Sr2Cu3Si5 (Ibam) by DFT-r2SCAN → electrons per atom (filled shells, Cu 3d) 9.7, band centre from the Fermi level (filled shells, Cu 3d) -3.73 eV, electrons per atom (filled shells, Si 3p) 3.2, band centre from the Fermi level (filled shells, Si 3p) -3.51 eV
Cu3Au5 (Cmmm) by DFT-r2SCAN → electrons per atom (filled shells, Cu 3d) 9.8, band centre from the Fermi level (filled shells, Cu 3d) -2.40 eV, electrons per atom (filled shells, Au 5d) 9.7, band centre from the Fermi level (filled shells, Au 5d) -4.71 eV
Rh5Zn2GaB2 (P4/mbm) by DFT-r2SCAN → electrons per atom (filled shells, Rh 4d) 8.4, band centre from the Fermi level (filled shells, Rh 4d) -2.94 eV, electrons per atom (filled shells, Zn 3d) 10, band centre from the Fermi level (filled shells, Zn 3d) -7.26 eV, electrons per atom (filled shells, Ga 4s) 1.1, band centre from the Fermi level (filled shells, Ga 4s) -7.52 eV
FePdAs (P21/m) by DFT-r2SCAN → electrons per atom (filled shells, As 4p) 3.7, band centre from the Fermi level (filled shells, As 4p) -4.58 eV
CaRh2Zn2B (P4/mmm) by DFT-r2SCAN → electrons per atom (filled shells, Rh 4d) 8.5, band centre from the Fermi level (filled shells, Rh 4d) -3.10 eV, electrons per atom (filled shells, Zn 3d) 10, band centre from the Fermi level (filled shells, Zn 3d) -7.34 eV, electrons per atom (filled shells, B 2p) 2.5, band centre from the Fermi level (filled shells, B 2p) -4.01 eV
Ag2Ga2Sn (C2/m) by DFT-r2SCAN → electrons per atom (filled shells, Ag 4d) 9.8, band centre from the Fermi level (filled shells, Ag 4d) -5.42 eV, electrons per atom (filled shells, Ga 4s) 1.3, band centre from the Fermi level (filled shells, Ga 4s) -6.19 eV, electrons per atom (filled shells, Ga 4p) 2.2, band centre from the Fermi level (filled shells, Ga 4p) -4.05 eV
Rb3Na2GaF9 (P-3m1) by DFT-r2SCAN → electrons per atom (filled shells, Rb 4p) 6.0, band centre from the Fermi level (filled shells, Rb 4p) -6.78 eV, electrons per atom (filled shells, Ga 4s) 0.4, band centre from the Fermi level (filled shells, Ga 4s) -4.59 eV, electrons per atom (filled shells, Ga 4p) 0.6, band centre from the Fermi level (filled shells, Ga 4p) -2.71 eV
SrCeCuSe4 (P21/m) by r²SCAN+rVV10 → electrons per atom (filled shells, Ce 5d) 2.1, electrons per atom (filled shells, Ce 4f) 1.1, band centre from the Fermi level (filled shells, Ce 4f) -0.66 eV, electrons per atom (filled shells, Cu 3d) 9.6, band centre from the Fermi level (filled shells, Cu 3d) -2.44 eV, electrons per atom (filled shells, Se 4p) 4.7
La6TeSe2S3 (C2/m) by r²SCAN+rVV10 → electrons per atom (filled shells, La 5d) 2.1, electrons per atom (filled shells, La 4f) 0.2, band centre from the Fermi level (filled shells, La 4f) -2.34 eV, electrons per atom (filled shells, Te 5s) 1.5, band centre from the Fermi level (filled shells, Te 5s) -12.12 eV, electrons per atom (filled shells, Te 5p) 4.3
Na2YMnSe4 (P2/m) by DFT-r2SCAN → electrons per atom (filled shells, Y 4d) 1.8, electrons per atom (filled shells, Mn 3d) 5.2, band centre from the Fermi level (filled shells, Mn 3d) -3.33 eV, electrons per atom (filled shells, Se 4p) 4.9, band centre from the Fermi level (filled shells, Se 4p) -2.27 eV
LaIr6Ge4 (P-6m2) by DFT-r2SCAN → electrons per atom (filled shells, Ge 4s) 1.4, band centre from the Fermi level (filled shells, Ge 4s) -9.91 eV, electrons per atom (filled shells, Ge 4p) 2.8, band centre from the Fermi level (filled shells, Ge 4p) -4.77 eV
Nb6WMo5 (Immm) by DFT-r2SCAN → electrons per atom (filled shells, Nb 4d) 4.2, band centre from the Fermi level (filled shells, Nb 4d) -2.11 eV, electrons per atom (filled shells, W 5d) 4.9, band centre from the Fermi level (filled shells, W 5d) -2.04 eV, electrons per atom (filled shells, Mo 4d) 5.2, band centre from the Fermi level (filled shells, Mo 4d) -2.00 eV
LaYS2 (R3m) by DFT-r2SCAN → electrons per atom (filled shells, La 5d) 2.2, electrons per atom (filled shells, La 4f) 0.2, band centre from the Fermi level (filled shells, La 4f) -2.87 eV, electrons per atom (filled shells, Y 4d) 2.0, electrons per atom (filled shells, S 3p) 4.6, band centre from the Fermi level (filled shells, S 3p) -4.94 eV
Sc3Pd2Ga7 (Cmmm) by DFT-r2SCAN → electrons per atom (filled shells, Sc 3d) 1.8, band centre from the Fermi level (filled shells, Sc 3d) -1.84 eV, electrons per atom (filled shells, Pd 4d) 9.2, band centre from the Fermi level (filled shells, Pd 4d) -3.92 eV, electrons per atom (filled shells, Ga 4s) 1.1, band centre from the Fermi level (filled shells, Ga 4s) -6.75 eV
Zn(HF)2(AsF6)2 (P-1) by r²SCAN+rVV10 → electrons per atom (filled shells, Zn 3d) 10, band centre from the valence band top (filled shells, Zn 3d) -2.46 eV, electrons per atom (filled shells, As 4s) 0.6, band centre from the valence band top (filled shells, As 4s) -8.61 eV, electrons per atom (filled shells, As 4p) 0.9, band centre from the valence band top (filled shells, As 4p) -4.66 eV
SrMnGa2Ge (P4/mmm) by DFT-r2SCAN → electrons per atom (filled shells, Ge 4s) 1.5, band centre from the Fermi level (filled shells, Ge 4s) -8.83 eV, electrons per atom (filled shells, Ge 4p) 3.0, band centre from the Fermi level (filled shells, Ge 4p) -2.93 eV
NaCo2(SO3)2(OH)·H2O (P-1) by r²SCAN+U+rVV10 → electrons per atom (filled shells, O 2p) 5.0, band centre from the valence band top (filled shells, O 2p) -4.18 eV
YBeF5 (C2/c) by DFT-r2SCAN → electrons per atom (filled shells, Y 4d) 0.9, band centre from the valence band top (filled shells, Y 4d) -1.74 eV, electrons per atom (filled shells, F 2p) 5.6, band centre from the valence band top (filled shells, F 2p) -1.16 eV
CaNiMoO(PO4)2 (Pnma) by r²SCAN+U → electrons per atom (filled shells, O 2p) 5.1, band centre from the valence band top (filled shells, O 2p) -4.60 eV
RhIrPdPt (R3m) by DFT-r2SCAN → electrons per atom (filled shells, Rh 4d) 8.1, band centre from the Fermi level (filled shells, Rh 4d) -3.19 eV, electrons per atom (filled shells, Ir 5d) 7.8, band centre from the Fermi level (filled shells, Ir 5d) -3.74 eV, electrons per atom (filled shells, Pd 4d) 9.2, band centre from the Fermi level (filled shells, Pd 4d) -2.87 eV
MnAu2Br6 (C2/c) by r²SCAN+U+rVV10 → electrons per atom (filled shells, Mn 3d) 5.2, band centre from the Fermi level (filled shells, Mn 3d) -4.00 eV, electrons per atom (filled shells, Au 5d) 9.5, band centre from the Fermi level (filled shells, Au 5d) -4.02 eV, electrons per atom (filled shells, Br 4p) 5.4, band centre from the Fermi level (filled shells, Br 4p) -2.67 eV
Y2RuIrGa (Imm2) by DFT-r2SCAN → electrons per atom (filled shells, Ga 4s) 1.2, band centre from the Fermi level (filled shells, Ga 4s) -7.07 eV, electrons per atom (filled shells, Ga 4p) 2.2, band centre from the Fermi level (filled shells, Ga 4p) -3.13 eV
C5H18CeClO10 (P-1) by r²SCAN+rVV10 → electrons per atom (filled shells, C 2p) 2.4, band centre from the valence band top (filled shells, C 2p) -7.12 eV, electrons per atom (filled shells, O 2p) 4.8, band centre from the valence band top (filled shells, O 2p) -6.39 eV, electrons per atom (filled shells, Cl 3p) 5.6, band centre from the valence band top (filled shells, Cl 3p) -4.04 eV
CuPuGeTe3 (P21/m) by r²SCAN+rVV10 → electrons per atom (filled shells, Cu 3d) 9.8, band centre from the valence band top (filled shells, Cu 3d) -2.62 eV, electrons per atom (filled shells, Pu 6d) 2.2, electrons per atom (filled shells, Pu 5f) 5.4, band centre from the valence band top (filled shells, Pu 5f) -1.12 eV, electrons per atom (filled shells, Ge 4s) 1.9
PtSbSe4 (C2/m) by r²SCAN+rVV10 → electrons per atom (filled shells, Pt 5d) 8.4, band centre from the Fermi level (filled shells, Pt 5d) -4.62 eV, electrons per atom (filled shells, Sb 5s) 1.8, band centre from the Fermi level (filled shells, Sb 5s) -9.56 eV, electrons per atom (filled shells, Sb 5p) 2.5, electrons per atom (filled shells, Se 4p) 4.3
Y4Co2Ga5 (P2/m) by DFT-r2SCAN → electrons per atom (filled shells, Y 4d) 2.2, band centre from the Fermi level (filled shells, Y 4d) -2.14 eV, electrons per atom (filled shells, Co 3d) 7.8, band centre from the Fermi level (filled shells, Co 3d) -2.00 eV, electrons per atom (filled shells, Ga 4s) 1.1, band centre from the Fermi level (filled shells, Ga 4s) -6.25 eV
Hf5RuRh4 (P4/mmm) by DFT-r2SCAN → electrons per atom (filled shells, Hf 5d) 2.8, band centre from the Fermi level (filled shells, Hf 5d) -3.31 eV, electrons per atom (filled shells, Ru 4d) 7.4, band centre from the Fermi level (filled shells, Ru 4d) -3.08 eV, electrons per atom (filled shells, Rh 4d) 8.3, band centre from the Fermi level (filled shells, Rh 4d) -3.44 eV
AgC2N3 (Pnma) by r²SCAN+rVV10 → electrons per atom (filled shells, Ag 4d) 9.8, band centre from the valence band top (filled shells, Ag 4d) -2.05 eV, electrons per atom (filled shells, C 2p) 2.0, band centre from the valence band top (filled shells, C 2p) -4.94 eV, electrons per atom (filled shells, N 2p) 3.7, band centre from the valence band top (filled shells, N 2p) -4.16 eV
Zr3Ni8In (R3m) by DFT-r2SCAN → electrons per atom (filled shells, In 5p) 2.6, band centre from the Fermi level (filled shells, In 5p) -3.76 eV
Mn2Pd9Cu (P4/mmm) by DFT-r2SCAN → electrons per atom (filled shells, Mn 3d) 5.4, band centre from the Fermi level (filled shells, Mn 3d) -2.92 eV, electrons per atom (filled shells, Pd 4d) 9.4, band centre from the Fermi level (filled shells, Pd 4d) -2.69 eV, electrons per atom (filled shells, Cu 3d) 9.8, band centre from the Fermi level (filled shells, Cu 3d) -2.13 eV
Zr5CoPb3 (P63/mcm) by DFT-r2SCAN → electrons per atom (filled shells, Zr 4d) 3.1, band centre from the Fermi level (filled shells, Zr 4d) -1.70 eV, electrons per atom (filled shells, Co 3d) 7.7, band centre from the Fermi level (filled shells, Co 3d) -2.44 eV, electrons per atom (filled shells, Pb 6s) 1.5, band centre from the Fermi level (filled shells, Pb 6s) -9.19 eV
ZrPt4In (Cmcm) by DFT-r2SCAN → electrons per atom (filled shells, Zr 4d) 2.8, band centre from the Fermi level (filled shells, Zr 4d) -3.57 eV, electrons per atom (filled shells, Pt 5d) 9.0, band centre from the Fermi level (filled shells, Pt 5d) -3.46 eV, electrons per atom (filled shells, In 5s) 1.2, band centre from the Fermi level (filled shells, In 5s) -5.69 eV